DFT results

formula; symmetry; system; theory; remark; result; experimental value
Ba3Al3N5 (10-1); P-1, No. 2; -; r2SCAN+rVV10; -; "E_vac − E_CBM (semilocal DFT) -0.28 eV; ionisation potential from a semi-local functional 1.78 eV"; -
Ni5Pd2 (130); Ibam, No. 72; -; DFT-r2SCAN; -; WF 4.67 eV; -
LaCuOS; P4/nmm; Ni on Cu's site; the study of a defect (r2SCAN, against HSE06's band edges); -; defect formation energy for a midgap Fermi level, minimized over the allowed atomic chemical potentials 0.69 eV; -
Hf5Sn3 (11-20); P63/mcm, No. 193; -; DFT-r2SCAN; -; surface energy per unit area 1.64 J m-2; -
Sb4Te3S3; Pmc21, No. 26; -; r2SCAN+rVV10; -; "G-modulus 14 GPa; Young modulus 36 GPa"; -
SnTe5 (0001); P-3m1, No. 164; -; r2SCAN+rVV10; -; surface energy per unit area 0.19 J m-2; -
RaSrV4N8; P-31m, No. 162; -; DFT-r2SCAN; -; E_f -1.16 eV atom⁻¹; -
Hf5Hg3; P4/mmm; (104) surface; DFT-r2SCAN; -; surface energy per unit area 1.60 J m-2; -
Al2SeO6; P42/mnm, No. 136; -; DFT-HSE06; -; calculated E_gap 3.55 eV; -
Lu3P2S; P-3m1, No. 164; -; DFT-r2SCAN; -; E_f -1.96 eV atom⁻¹; -
GdCu2Zn; P63/mmc; -; DFT-r2SCAN; -; "site magnetic moment (max.) 7.12 μ_B; magnetisation μ_0M 1.28 T; abs((N_↑ − N_↓)/(N_↑ + N_↓)) at E_F 4 %; energy advantage of parallel spin alignment over the best alternative arrangement 12 meV per magnetic atom"; -
Ge2Te3; C2/m, No. 12; -; DFT-r2SCAN; -; compression modulus 9 GPa; -
Co15B16As; Cm, No. 8; -; DFT-r2SCAN; -; "G-modulus 114 GPa; Young modulus 302 GPa"; -
chalcopyrite CuGaSe2 (110); I-42d, No. 122; -; HSE06, as a correction to r2SCAN+rVV10; -; "HSE06 ionisation potential (IP) 5.62 eV; HSE06 electron affinity of the most stable surface 4.22 eV"; CuGaSe2 (I-42d): electron affinity 4 eV
NdMn2Si2; I4/mmm; (001) surface; DFT-r2SCAN; -; surface energy per unit area 1.60 J m-2; -
BaZn2O3 (011); Immm, No. 71; -; DD-RSH-CAM, as a correction to r2SCAN; about 1.4 eV more on a face of like energy; "E_vac − E_VBM (DD-RSH-CAM) 4.55 eV; electron affinity χ calculated with DD-RSH-CAM 0.14 eV"; -
Ti3Te2; I4/mmm, No. 139; -; r2SCAN+D4; -; "calculated density 5.93 g/cc; energy relative to competing phases 78 meV/atom; D(E_F) 0.67 per eV per atom"; -
TlErTe2; R-3m, No. 166; -; r2SCAN+rVV10; 4f moments left out; net magnetization 0.00 Bohr magnetons per atom; -
TaV2Te6; C2/m, No. 12; -; r2SCAN+rVV10; -; "degree of elongation of the equilibrium particle shape 1.07; equilibrium morphology flatness 2.34; percentage of total facet area from the dominant form in the equilibrium morphology 50 %; average surface energy γ_avg of the Wulff particle 0.39 J m-2; 5 nm particle formation energy -0.352 eV atom⁻¹; particle sphericity from the Wulff construction 0.80"; -
Cs2In7Sb; P4mm, No. 99; wavelength: 633, thickness: 10; r2SCAN+rVV10, from the optical spectrum; -; intraband plasma frequency 2.52 eV; -
La2Sn2O7; C2/m, No. 12; -; r2SCAN+rVV10; -; "calculated density 5.35 g/cc; energy relative to competing phases 253 meV/atom; cohesive energy 5.84 eV atom⁻¹"; -
Nb3Al2C; P4132, No. 213; -; DFT-PBEsol; -; mean atomic volume 14.6 Å^3/atom; -
Sc2GeN; P63/mmc; neutral N vacancy; DFT-r2SCAN; -; ΔM_tot per vacancy 0.00 μ_B; -
CuAl2-type Fe2B (101); -; -; DFT-r2SCAN; -; WF 4.13 eV; Fe2B (I4/mcm): work function 3.3 eV
Ba8CdZn15O24; Fmm2; -; r2SCANh; -; calculated E_gap 2.83 eV; -
Fe3Zn2; I4/mmm; -; DFT-r2SCAN; -; E_f 0.04 eV atom⁻¹; -
SnTa3S6; P63/mcm, No. 193; -; r2SCAN+rVV10; -; net magnetization 0.00 Bohr magnetons per atom; -
RbBS3; P21/c, No. 14; -; a learned potential, on slabs that it relaxed and DFT didn't; -; "Wulff-averaged surface energy from slabs optimized by a machine learning interatomic potential without DFT relaxation 0.273 J m-2; area fraction of the dominant facet family in the Wulff shape (MLIP-relaxed slabs, no DFT relaxation) 38 %; flatness of the Wulff construction from slabs optimized with a machine-learned interatomic potential and not with DFT 1.02; Wulff shape elongation (MLIP-relaxed slabs, no DFT relaxation) 1.7; sphericity Ψ of the Wulff construction from slabs optimized with a machine-learned interatomic potential and not with DFT 0.90"; -
Ta3O6N (010); Cm, No. 8; against: GaAs; HSE06, as a correction to r2SCAN+rVV10; a learned potential puts a cut that couldn't be used 0.17 J/m² lower; "HSE06 ionisation potential (IP) 7.47 eV; EA (HSE06) 4.29 eV"; -
Ho3Ni6Si2; Im-3m; -; DFT-r2SCAN; 4f moments left out; net magnetization 0.00 Bohr magnetons per atom; -
Sc18Mo2SeO36; P-3; -; r2SCANh; -; "calculated band gap with SOC 3.62 eV; calculated density 4.34 g/cc; energy relative to competing phases 11 meV/atom"; -
YFe3; R-3m, No. 166; -; DFT-r2SCAN; -; "calculated density 6.75 g/cc; energy relative to competing phases 28 meV/atom; cohesive energy 4.52 eV atom⁻¹; D(E_F) 0.58 per eV per atom"; -